thermal ALD of PtSi on Si-terminated PtSi(011) (axes b < a < c) from Pt(CH3)2(cod), then SiH3Cl, doses: 10 Pa for 2 s then 100 Pa for 10 s, with 5 s purges, cod: 1,5-cyclooctadiene / a mean-field microkinetic model on RPBE//rev-vdW-DF2 (worse than guessing on published processes) (remark: this model missed its lab check; growth from the precursor alone may be false; the model has no sink for the precursor's carbon, so any that stays limits growth; some by-products' volatility is assumed; saturation is unsure, as dense layers rebuild the surface; no growth of PtSi; that may be false, as this functional puts deposition too far uphill) / net growth per cycle (GPC) of Pt at 200 °C 0.00 atoms/nm² / net growth per cycle (GPC) of Si at 200 °C 0.00 atoms/nm²